DFT results

a-InGaZnO4 (cooling rate 3 K/ps), H atom (of a hydroxyl; nearest O at 0.976 and 1.93 Å; its O has In at 2.22 Å (which has 6 O), In at 2.25 Å (6 O), Zn at 2.32 Å (5 O)) at interstitial H (charge +1; as a hydroxyl; nearest metals Zn at 2.3 Å, In at 2.7 Å, In at 2.7 Å, In at 2.8 Å and Zn at 3.0 Å) by DFT (r2SCAN) (remark: such values missed their lab check, which had only other elements; a learned potential made the glass) -> ²H C_Q 0.267 MHz, EFG asymmetry parameter η 0.01